Computed values

With transition-state theory on HSE06-D3(BJ)//r²SCAN+rVV10 with a ωB97M-V cluster correction, we obtain for the reaction SiH2Cl2(g) → SiHCl2* + H* (dissociative adsorption) at two bonded surface atoms (bare Si and bare Si) on otherwise H-covered Si(110) (1.25 nm² cell) (remark: r2SCAN+rVV10 missed its lab check on barriers) a log10 of the number of barrier crossings per second per free site from the gas at 1 Torr, 400 °C of 1.0, a log10 of the number of barrier crossings per second per free site from the gas at 1 Torr, 600 °C of 1.0, a log10 of the number of barrier crossings per second per free site from the gas at 1 Torr, 800 °C of 1.1, a log10 of the number of barrier crossings per second per free site from the gas at 1 Torr, 1000 °C of 1.2, a log10(k/s⁻¹) from the adsorbed state at 400 °C of 8.7 and a log10(k/s⁻¹) from the adsorbed state at 600 °C of 9.4.